DFT results

HSE06 gives monoclinic AgAu3Cu2 (space group C2/m, no. 12) (remark: doubtful: the cell and its end members may not have kept one structure) an energy relative to the composition-weighted average of AuCu and AuAg in their P4/mmm forms of 26.04 meV atom⁻¹.